two-step (AB) thermal ALD of Mo on single-crystal Mo(110), A = Mo(C₆H₆)(CO)₃, B = CH₃OH, doses: 10 Pa for 2 s then 100 Pa for 10 s, with 5 s purges | a mean-field microkinetic model on rev-vdW-DF2 (worse than guessing on published processes) (remark: this model missed its lab check; the model has no sink for the precursor's carbon, so any that stays limits growth; saturation is unsure, as dense layers rebuild the surface; no growth of Mo, with solid C favoured; that may be false, as this functional puts deposition too far uphill; the precursor alone deposits more if its residues can form a compound) | net growth per cycle of molybdenum at a deposition temperature of 400 °C 0.00 atoms/nm²